First-principles data

Compound; Space group; Theory; Remark; K0 [GPa]
LaMoN2; P4/mmm; PET-OMAD-S (machine-learned potential); -; 150
Ag2Cu2PdNi7; P1; MACE-MPA-0 (machine-learned potential); -; 149
SnSi5N8; Pm; MACE-MPA-0 (machine-learned potential); -; 176
GeSi13; Cm; GFN1-xTB (tight binding); -; 83
Cu4Sn2Te5S; P1; SevenNet-0 (machine-learned potential); -; 45
CuAg5; Amm2; GGA-PBEsol; -; 123
ordered MgPbTe0.25S0.75Se; P1; SevenNet-l3i5 (machine-learned potential); -; 45
Al8Ir2Ge; C2/m; GGA-PBEsol; -; 133
K2SiAs2; Ibam; r²SCAN; -; 24
Mg4Au3Cu; R-3m; MACE-MPA-0 (machine-learned potential); -; 72
CrNi5; P4/mmm; GGA-PBEsol; -; 241
ordered Cd0.6Zn0.4S0.4Se0.6; R3m; Stillinger-Weber (force field); -; 66
MgLaAu2Zn2; C2/m; SevenNet-l3i5 (machine-learned potential); -; 75
AlRuCrHf; F-43m; MACE-MPA-0 (machine-learned potential); -; 163
Ti4NiAl7; Immm; MACE-MPA-0 (machine-learned potential); -; 135
Ir3Ti3Si2Ge; P-6; PET-MAD-S 1.6 (machine-learned potential); -; 182
ordered WAl0.5Ga0.5Se4; Cm; PET-OMat-S+D3(BJ) (machine-learned potential); -; 60
ordered Hf0.5Ti0.5Pd2O6; C2/m; SevenNet-0 (machine-learned potential); -; 196
Ga2Au8Sb; C2/m; GGA-PBEsol; -; 112
ZnCa2NAs; P4/mmm; HSE; -; 77
BaPtGa; P213; GGA-PBEsol; -; 58
Ba4O3; P-43m; N12; -; 34
Sr2LaFeO6; Fm-3m; MACE-MPA-0 (machine-learned potential); not the ground state; 113
ZrTiV3Ir; R3m; PET-MAD-S 1.6 (machine-learned potential); -; 152